Computed values

r2SCAN+rVV10 gives wurtzite ZnO with Ca on 8.33% of the cation sites ((0001) film at -2% biaxial strain, one quasi-random Zn44Ca4O48 cell) (remark: not checked against measurements) a longitudinal sound velocity v_33^D of 6.66 km s⁻¹.